[HSE06] Ca3Al2P4 (C2/c, No. 15): calculated E_gap = 1.93 eV